First-principles data

Calculations on interstitial F in Au (Fm-3m) with RPBE + defect scattering theory yield a Δρ_0/c in the dilute limit of 3.89 μΩ cm per at.%. Calculations on an ordered monolayer of the phosphonic acid C4H11O3P (R-PO(OH)2 → RPO3H* + H*, R = butyl, H* on a surface anion) on clean monoclinic ZrO₂(-111) (molecular coverage 4.51 nm⁻², 2 per periodic cell) with rev-vdW-DF2 (remark: not checked against measurements; a proton has passed between the heads, so the equation gives their average form) yield an average reaction energy per adsorbate (uncoated surface and gas as reference, negative = favourable) of -2.85 eV and a reaction energy per unit area relative to the uncoated surface and gas-phase molecules (negative = favorable) of -12.8 eV/nm².